{"formula": "Sb substituting for Si at the coincidence interface of tetragonal MoSi2(110) with Ti(0001)", "case": "one solute atom per 0.71 nm², matched at 4:9 surface cells, rotated by 0.1°, Ti strained by 2.8% and 2.5%", "xc": "r2SCAN", "remark": "not checked against measurements; an idealized interface, with no sites tried inside the Ti; a lower structure may exist; a lower, rearranged form isn't counted; the conductor would break within itself first", "free-surface segregation energy from a substitutional site in bulk MoSi2 (negative if bound) (solute on the MoSi2 fracture surface) [eV]": -2.46}
{"formula": "the gas-phase addition CrO2Cl2 + N2H4 → CrO(NH2NH)(OH)Cl2", "xc": "ωB97X-D3(BJ)", "remark": "spin-contaminated; hybrids probably favor this open-shell state too much", "reaction entropy at 298 K and 1 bar [J/(mol K)]": -156.1, "zero-point contribution to the reaction enthalpy [kJ/mol]": 0.6}
{"formula": "Ta(CH3)3Cl2(ads) → Ta(CH3)2Cl2(ads) + CH3(ads) on the Si-terminated (10-12) surface of TaSi2 at a CH3 precoverage of 6.5 nm⁻²", "case": "simulation cell of 1.53 nm² in the surface plane", "xc": "rev-vdW-DF2", "remark": "the surface itself rearranges; the layer rearranges into a higher form than its reference, and a lower one may exist", "Ta-C distance in the transition state (breaking bond) [Å]": 3.52, "magnitude of the transition state's imaginary frequency (rigid slab) [cm-1]": 2, "net Bader charge on the adsorbate in the transition state [e]": -1.45, "zero-point correction to the forward barrier [eV]": 0.09}
{"formula": "isolated Ru_ad on Ag(111) (biaxial tension, ε = 1.5%)", "xc": "transition-state theory on PBEsol with r2SCAN+rVV10's prefactor", "remark": "not checked against measurements; only a scale, as the barrier is under 3 kT", "rate per path of hopping in the easiest direction (25 °C) [s⁻¹]": 4.1e+11, "rate per path of hopping in the easiest direction (100 °C) [s⁻¹]": 5.5e+11, "rate per path of hopping in the easiest direction (250 °C) [s⁻¹]": 7.5e+11, "rate per path of hopping in the easiest direction (400 °C) [s⁻¹]": 9e+11}
{"formula": "AlP (F-43m) at a substitutional Ge doping level of 7.6×10²⁰ cm⁻³ (Al-site dopant fraction x = 3.12%)", "case": "periodic neutral impurities, r2SCAN lattice of the undoped host, spin-orbit coupling neglected", "xc": "r2SCAN", "remark": "not checked against measurements; its carriers are neither clearly free nor bound", "shift of the valence band edge on doping (aligned at the host's cores) [eV]": -0.026, "spectral weight kept by the valence band edge [%]": 99, "share of the valence band edge on Ge [%]": 0.5, "shift of the conduction band edge on doping (aligned at the host's cores) [eV]": -0.034, "spectral weight kept by the conduction band edge [%]": 99, "share of the conduction band edge on Ge [%]": 3.7}
{"formula": "hexagonal La2O3", "sg": "P-3m1", "case": "Hf on La's site next to a vacancy of O, charge 0, spin 1/2, on the O site with 4 La at a mean 2.39 Å, about Cs symmetry, nucleus: La with 7 O at 2.37 to 2.78 Å, 3.86 Å from the atom with the most spin", "xc": "r2SCAN on HSE06 geometries", "remark": "this charge is never the stable one", "net spin on the atom (in its Voronoi cell) [electrons]": 0.043}
{"formula": "tetragonal (P42/nmc) ZrO2 with La on 6.25% of the cation sites, Sc on 6.25% of the cation sites and compensating vacancies on 3.12% of the O sites", "case": "stress-free, one quasi-random Zr28La2Sc2O62 cell", "xc": "HSE06", "remark": "not checked against measurements; the tetragonal cell is distorted, and is tetragonal only on average", "calculated band gap (counting any defect levels) [eV]": 5.48}
{"formula": "polar orthorhombic (Pca21) ZrO2 with V on 3.12% of the cation sites and N on 1.56% of the anion sites", "case": "0 GPa, Zr31VO63N quasirandom supercell, single configuration, single domain, 1-axis on the long axis, 3-axis on the polarization vector as defined from cubic fluorite", "xc": "r2SCAN+rVV10", "remark": "not checked against measurements; functionals disagree widely", "piezoelectric constant e33 [C/m²]": -1.74}
{"formula": "ordered Hf0.5Zr0.5O2", "sg": "Pc", "case": "substitutional silicon on the hafnium site (Si_Hf), net magnetization 1 μB (q = +1), 0 μB (q = 0)", "xc": "HSE06", "remark": "it has rearranged away from the named sites; such barriers missed their lab check, and real ones can be far lower", "classical capture barrier from the configuration-coordinate curves (electron capture at charge +1) [eV]": 1.36}
{"formula": "superlattice of alternating (110) layers of rock-salt MgO and ZnO", "case": "2 and 1 cation planes in turn, stress-free, space group Immm, pseudocubic axes a ≤ b, single domain at 0 K and fixed strain", "xc": "PBEsol", "remark": "not checked against measurements; r2SCAN+rVV10 misses the rise in permittivity seen in real (Be,Mg)O films", "mean static permittivity": 13.9, "static permittivity normal to the layers": 13.2, "static permittivity along a": 14.0, "static permittivity along b": 14.0, "static permittivity along c": 13.7}
{"formula": "clean Ta(110)", "case": "ordered monolayer of the phosphonic acid C4H11O3P (R-PO(OH)2 → RPO3* + H2, R = butyl), molecular coverage 3.72 nm⁻², 2 per periodic cell", "xc": "optB88-vdW on rev-vdW-DF2 geometries", "remark": "this kind of calculation missed its lab check; such changes were mostly too negative; noisy by about 0.05 eV", "change in work function on coating [eV]": -2.61}
{"formula": "W on Si's site near the interface of SiO2 on Si3N4", "case": "1.2 Å into the amorphous SiO2 from interface 2, at a site bonded to 1 N + 3 O", "xc": "TASK", "remark": "one site in one model; a metastable level in HSE06; includes a wider rearrangement of the stack; not converged with the cell's size; the same calculation in HSE06 missed its lab check", "transition level above valence band of amorphous Si3N4 (-1/-2) [eV]": 3.05}
{"formula": "amorphous indium gallium zinc oxide with an atomic ratio of In:Ga:Zn = 1:4:1", "case": "O atom (bonded to 1 In, 1 Ga and 1 Zn; 2.90 Å from the defect) at interstitial H (charge -1; as H on metal; nearest metals Ga at 1.7 Å, Zn at 1.9 Å, Ga at 2.5 Å, Ga at 2.6 Å and Ga at 3.2 Å)", "xc": "HSE06 on r2SCAN geometries", "remark": "such values missed their lab check; a learned potential made the glass; usually not the lowest form at this charge", "quadrupole coupling C_Q of ¹⁷O [MHz]": 4.44}
{"formula": "(101) surface of α-cristobalite SiO2 with 4.9 Q³ silanols/nm²", "case": "band of the rock of CH3 bonded to N (the 2nd highest in wavenumber of 3 such; 3 modes per cell) at the reacting site after the step La-O-H* + Hf(NMe2)4 → La-O-Hf(NMe2)3* + HNMe2 (earlier: LaCp3 binds at O-H and loses Cp as CpH, then H2O replaces the grafted group's Cp with OH, releasing CpH (twice)), lateral cell size 1.6 nm²", "xc": "PBEsol", "remark": "not checked against measurements; another conformer than in r2SCAN+rVV10; other bonds also changed, which the equation doesn't show; the product may have lower forms; rough, from few k-points", "infrared intensity (per cell, summed over both in-plane directions) [km/mol]": 8.7}
{"formula": "clean Mo(110)", "case": "C atom (bonded to H and 2 C, and to 2 Mo of the surface; one of 3 alike) of intact adsorbed MgCp2, adsorbed at an areal density of 0.89/nm²", "xc": "PBEsol ΔSCF on r2SCAN+rVV10 geometries", "remark": "its lab check passed, but had no case like this; partly dissociated, with a bond stretched by over 18%", "core-level C 1s binding energy (from the Fermi level, calibrated to one measured line) [eV]": 284.28}
{"formula": "superlattice of alternating (111) layers of rock-salt SrO and BaO", "case": "layers 2 and 2 cation planes thick, unstressed R-3m cell, pseudo-cubic axes ordered a ≤ b ≤ c", "xc": "PBEsol", "remark": "the same calculation in r2SCAN+rVV10 missed its lab check", "soft-mode frequency along a [cm-1]": 136, "soft-mode frequency along b [cm-1]": 136, "soft-mode frequency along c [cm-1]": 136, "soft-mode share of the ionic permittivity along a": 0.57, "soft-mode share of the ionic permittivity along b": 0.57, "soft-mode share of the ionic permittivity along c": 0.57}